Simulation summary

hybrid DFT (HSE06) run on Ca2S4TeZn3 (#119) finished: volume = 25.7 Å³ per atom